According to SevenNet-0 (machine-learned potential), Rb3RhCl2F4 (C2/m) (remark: doubtful: the cell and its end members may not have kept one structure) has a formation energy referenced to the P-3m1 phases of Rb3RhCl6 and Rb3RhF6 of 29.17 meV per atom. According to DFT (LDA), Rb3RhCl5F (Cm) (remark: doubtful: it includes the strain energy of another functional's geometry) has a formation energy referenced to the P-3m1 phases of Rb3RhCl6 and Rb3RhF6 of 7.614 meV per atom.